calcium metavanadate (CaV2O6) [C2/c]
functional: HISS
calculated band gap: 5.54 eV

YIr4Ga6 (001) [I-42m], t_film = 9.2 Å
functional: HSE06
calculated band gap: 0.00 eV

Pb5Se2Te3 (100) [Immm], t_film = 6.7 Å
functional: HISS
remark: doubtful: the cells may differ in a second way, such as a distortion that only some of them made, so their differences needn't come from the stated change
calculated band gap: 0.89 eV

Ge2Si10H3, 2D sheet
functional: PBEsol
calculated band gap: 0.60 eV

CoAg2Al2 (11-20) [R3m], t_film = 8.4 Å
functional: r2SCAN+rVV10
calculated band gap: 0.00 eV

Sn2GeSi (001) [P2_1/m], H-terminated 7.0 Å slab
functional: HSE06
calculated band gap: 1.37 eV

Ru2RhCoAl4 (11-20) [R3m], t_film = 10.4 Å
functional: WC
calculated band gap: 0.00 eV

Nb2In5 (100) [P4/mbm], t_film = 5.0 Å
functional: HSE12s+SOC
calculated band gap: 0.00 eV